Simulation summary

When double perovskite Sr2TmSbO6 is calculated with r2SCAN, the F_vib(50 K) is 58 meV per atom, the F_vib(100 K) is 56 meV per atom, the F_vib(200 K) is 44 meV per atom, the F_vib(298 K) is 24 meV per atom, the F_vib(600 K) is -74 meV per atom and the F_vib(1000 K) is -261 meV per atom.
We ran r²SCAN with spin–orbit coupling on mobile electrons in Al2SnO5 (#63) and found that its absolute Seebeck coefficient S(T = 300 K) at doping level N = 1e+18 cm⁻³ is -378 uV/K, its absolute Seebeck coefficient S(T = 300 K) at doping level N = 1e+19 cm⁻³ is -190 uV/K and its absolute Seebeck coefficient S(T = 300 K) at doping level N = 1e+20 cm⁻³ is -58 uV/K.
When the P 2p3/2 XPS peak of AgPS3 (#12) is calculated with HSE06, the electron binding energy with the valence band edge Ev taken as zero is 131.19 eV.
We ran r2SCAN on PdAlCr4S8 (#119) and found that its constant-volume specific heat capacity at 298 K is 0.509 J/(g K).
When AlGeP (P3m1) is calculated with r2SCAN, the ordinary refractive index is 3.156 and the refractive index for light polarized along the c axis is 3.077.
When TiGeO4 (#65) (for T = 300 K) is calculated with r2SCAN, the median group speed of heat-carrying modes in the direction of best heat conduction is 4.5 km/s and the median heat-carrier lifetime in the most thermally conductive direction is 4.0 ps.
We ran r2SCAN on RbBrO3 (#160) and found that its highest linear electro-optical (Pockels) coefficient is 2.65 pm/V, its largest product of the cubed refractive index and the Pockels coefficient is 10.1 pm/V and its max. EO figure of merit n³r/εr (εr parallel to the field) is 1.86 pm/V.
When BaRuCl6 (#15) is calculated with r²SCAN+rVV10, the frequency of the highest phonon mode is 358 1/cm, the highest zone-center longitudinal optical phonon frequency is 357 1/cm, the first moment of the normalized phonon density of states is 172 1/cm, the TD derived from the average phonon frequency is 330 K, the widest gap in the phonon density of states is 52 1/cm and the ZPVE is 32.0 meV per atom.